o-HfO2 in Pca21, No. 29, point defect W_Hf, charge -2, spin 1, about C1 symmetry, nucleus: O with 3 Hf at 2.02 to 2.76 Å and 1 W at 2.09 Å, 2.09 Å from the atom with the most spin by PBEsol on HSE06 geometries (remark: this charge is never the stable one; the electron may be partly the host's own) => ¹⁷O isotropic hyperfine coupling constant 1.70 MHz, anisotropic part b of the ¹⁷O hyperfine interaction (A∥ = a_iso + 2b) 2.36 MHz, ¹⁷O NQCC -2.55 MHz, ∫(ρ↑ − ρ↓) dV over the atom's Voronoi cell 0.077 electrons
monoclinic O2Zr, N_O-Sc_Zr associate, charge +1, spin 1/2, on the O site with 3 Zr at a mean 2.09 Å, about C1 symmetry, nucleus: O with 2 Zr at 2.03 to 2.12 Å and 1 Sc at 2.12 Å, 2.65 Å from the atom with the most spin by HSE => ¹⁷O isotropic hyperfine coupling constant -4.67 MHz, anisotropic part b of the ¹⁷O hyperfine interaction (A∥ = a_iso + 2b) -3.54 MHz, ¹⁷O NQCC 0.25 MHz, nuclear quadrupole coupling asymmetry η 0.51, ∫(ρ↑ − ρ↓) dV over the atom's Voronoi cell 0.022 electrons, integrated s spin density inside the atomic PAW sphere 0.001 electrons
HfZrO4 in Pc, Al on Hf's site next to W on Hf's site, polar orthorhombic phase, Hf and Zr in alternate (001) planes, charge 0, spin 1/2, about C1 symmetry, nucleus: O with 1 W at 1.94 Å, 1 Zr at 2.21 Å and 1 Hf at 2.24 Å, 1.94 Å from the atom with the most spin by HSE => ¹⁷O isotropic hyperfine coupling constant -0.07 MHz, anisotropic part b of the ¹⁷O hyperfine interaction (A∥ = a_iso + 2b) -9.34 MHz, ¹⁷O NQCC 3.84 MHz, nuclear quadrupole coupling asymmetry η 0.28, ∫(ρ↑ − ρ↓) dV over the atom's Voronoi cell 0.062 electrons, p-orbital spin population in the atom's PAW sphere 0.026 electrons
theta-Al2O3 in C2/m, N on O's site next to a vacancy of Al, charge +3, spin 1/2, on the Al site with 4 O at a mean 1.77 Å and the O site with 3 Al at a mean 1.83 Å, about Cs symmetry, nucleus: O with 1 N at 1.32 Å and 1 Al at 1.89 Å, 1.32 Å from the atom with the most spin, mean of 2 alike by HSE => ¹⁷O isotropic hyperfine coupling constant -24.9 MHz, anisotropic part b of the ¹⁷O hyperfine interaction (A∥ = a_iso + 2b) -32.0 MHz, ¹⁷O NQCC -14.8 MHz, nuclear quadrupole coupling asymmetry η 0.32, ∫(ρ↑ − ρ↓) dV over the atom's Voronoi cell 0.161 electrons, integrated s spin density inside the atomic PAW sphere 0.004 electrons
α-quartz SiO2 in P3221, Sn on Si's site next to interstitial Cu, charge 0, spin 1/2, about C1 symmetry, nucleus: O with 1 Si at 1.61 Å, 1 Cu at 1.97 Å and 1 Sn at 2.10 Å, 2.1 Å from the atom with the most spin by HSE (remark: this charge is never the stable one) => ¹⁷O isotropic hyperfine coupling constant -16.6 MHz, anisotropic part b of the ¹⁷O hyperfine interaction (A∥ = a_iso + 2b) -1.59 MHz, ∫(ρ↑ − ρ↓) dV over the atom's Voronoi cell 0.008 electrons, integrated s spin density inside the atomic PAW sphere 0.002 electrons, p-orbital spin population in the atom's PAW sphere 0.005 electrons